Calculated properties

rev-vdW-DF2 predicts that an AP-stacked WSe2/MoSe2 vdW heterobilayer (bottom → top, AbA CbC) (sites lettered from the bottom, anions in capitals, strained to a common lattice, doped by two symmetric gates, carriers at 300 K, atoms held fixed) (remark: not checked against measurements) has an electronic free energy relative to AbA BaB stacking with 3×10¹³ holes per cm² of 25.59 meV per unit cell, an electronic free energy relative to AbA BaB stacking with 1×10¹³ holes per cm² of 25.23 meV per unit cell, an electronic free energy relative to AbA BaB stacking with 0.3×10¹³ holes per cm² of 25.06 meV per unit cell, an electronic free energy relative to AbA BaB stacking with no carriers of 24.98 meV per unit cell, an electronic free energy relative to AbA BaB stacking with 0.3×10¹³ electrons per cm² of 25.09 meV per unit cell and an electronic free energy relative to AbA BaB stacking with 1×10¹³ electrons per cm² of 25.34 meV per unit cell.